Simulation summary

crystal & space group & method & ΔH$_{f}$ [eV per atom] \\
\hline
LiHC$_{2}$O$_{2}$ & P$\bar{1}$, No. 2 & r2SCAN+rVV10 & -1.1 \\
SrAlSi5O2N7 & P1 & r2SCAN+rVV10 & -1.8 \\
CoPS & P213 & r2SCAN+rVV10 & -0.6 \\
Ba$_{3}$Ta$_{4}$O$_{12}$ & P$\bar{6}$m2, No. 187 & r²SCAN & -3.1 \\
olivine Mn$_{2}$GeO$_{4}$ & - & r2SCAN+U & -2.0 \\
BaNiH4 & Cmcm & r²SCAN & -0.4 \\
Ba$_{5}$SiO$_{4}$Cl$_{6}$ & C2/c, No. 15 & r²SCAN & -3.1 \\
CaV3O6 & P21/c & r2SCAN+U & -2.7 \\